compound; symmetry; system; theory; remark; result
Ir6 cluster on freestanding monolayer MoS2 with one in 16 top S atoms missing; -; most stable cluster geometry obtained, surface reaction not included; PBEsol; "the same calculation in r2SCAN+rVV10 missed its lab check; each separated part has a vacancy of its own; rests on an intact structure that is metastable against reacting with the surface"; E_(N−1) + E1 − EN (adsorbed clusters and isolated adatom) -0.05 eV
thermal atomic layer deposition of iridium on Ir(111) from iridium acetylacetonate (Ir(acac)3) and Zn(C2H5)2; -; doses: 10 Pa for 2 s then 100 Pa for 10 s, with 5 s purges, acac: acetylacetonate; a mean-field microkinetic model on rev-vdW-DF2 (worse than guessing on published processes); "this model missed its lab check; the model has no sink for the precursor's carbon, so any that stays limits growth; no growth of Ir, with solid C favoured; that may be false, as this functional puts deposition too far uphill"; "net Ir loading per cycle at T = 100 °C 0.00 atoms/nm²; net Ir loading per cycle at T = 200 °C 0.00 atoms/nm²; net Ir loading per cycle at T = 300 °C 0.00 atoms/nm²; net Ir loading per cycle at T = 400 °C 0.00 atoms/nm²"
Mo3Al; Pm-3n, cubic; oxygen trapped by the molybdenum vacancy; r2SCAN; not checked against measurements; "log₁₀(N_vac/N_host) for a trapped O fraction of 0.5 at T = 100 °C -30.5; log₁₀(N_vac/N_host) for a trapped O fraction of 0.5 at T = 400 °C -17.1; log₁₀(N_vac/N_host) for a trapped O fraction of 0.5 at T = 800 °C -10.9"
the reaction CH3OH* + I* → CH3O* + HI* on Mo(321); -; -; harmonic transition-state theory on r2SCAN+rVV10//rev-vdW-DF2; the same calculation in rev-vdW-DF2 missed its lab check on barriers; "common logarithm of the rate constant of the forward reaction in s⁻¹ per site, at 200 °C and unit coverages 2.8; common logarithm of the rate constant of the forward reaction in s⁻¹ per site, at 300 °C and unit coverages 4.5; common logarithm of the rate constant of the forward reaction in s⁻¹ per site, at 400 °C and unit coverages 5.7; log₁₀(k_−1/s⁻¹), reverse step, per site with θ = 1 for each reacting adsorbate, T = 300 °C 10.9"
ZnSe; F-43m, cubic; APB on (110), electron-doped to 2×10²⁰ free carriers/cm³, after lateral sliding from ideal registry; PBEsol on r2SCAN geometries; not checked against measurements; planar fault energy 1712 mJ/m²
amorphous In-Ga-Zn oxide (In:Ga:Zn = 1:2:1); -; "O atom (bonded to 2 In and 1 Ga; 3.19 Å from the defect) at an O vacancy (charge 0; the missing O was bonded to 1 In and 2 Ga; nearest metals In at 1.6 Å, Ga at 1.7 Å, Ga at 2.1 Å, Ga at 3.5 Å and Ga at 3.7 Å)"; HSE06 on r2SCAN geometries; "such values missed their lab check; a learned potential made the glass"; ¹⁷O quadrupole coupling constant (C_Q) 4.16 MHz
diamond (C); -; interstitial chromium (Cr_i) diffusion, path: the lowest for long-range travel, charge 0; r2SCAN; "a rival form or path lies close; this method missed its lab check"; "activation volume for migration (positive when the barrier increases with pressure) 0.8 Å3; minimum ∂Em/∂ε_biax over orientations, (001) plane, tensile strain positive -130 meV/%; dE_m/dε for in-plane biaxial strain, (001) plane (ε > 0 in tension, max. over orientations) 72 meV/%; minimum strain derivative of the migration barrier over orientations, uniaxial stress along [110] (tensile strain positive) -132 meV/%; upper limit over orientations of the slope of hopping barrier versus tensile strain, uniaxial loading along [110] 148 meV/%"
Si(100)-(2×1), with one H on each dimer atom; -; "surface Si atom (bonded to 3 Si, and to Si of the adsorbate; level with the adsorbate-free surface's top heavy atom) beside the adsorbed product of the step Si-H* + SiH3(NiPr2) → Si-SiH3* + HNiPr2, coverage 0.85 per nm²"; r2SCAN on r2SCAN+rVV10 geometries; the product may have lower forms; "Bader charge on Si in the ground state 0.06 e; Si Bader charge (core-hole state, incl. hole charge) -1.52 e"